r2SCAN+rVV10 run on PtMnMgCuSe₄ (space group P3m1, No. 156) finished: density = 6.94 g/cm³, energy above competing phases = 132 meV/atom, cohesive energy = 3.93 eV/atom, states at Fermi level = 0.23 per eV per atom
r²SCAN run on NiTiGe (space group P3m1, No. 156) finished: density = 6.82 g/cm³, energy above competing phases = 28 meV/atom, cohesive energy = 5.13 eV/atom, states at Fermi level = 0.08 per eV per atom [experiment: NiTiGe (NiTiSi type, Pnma): density = 7.11 g/cm³ (293 K, X-ray density, X-ray diffraction)]
r2SCAN+rVV10 run on Sr3PbPo3Te (space group Pm-3m) finished: density = 6.65 g/cm³, cohesive energy = 3.80 eV/atom
r2SCAN+U run on TiCrCaSrO₆ (space group P4₂/n, No. 86) finished: density = 4.79 g/cm³, energy above competing phases = 40 meV/atom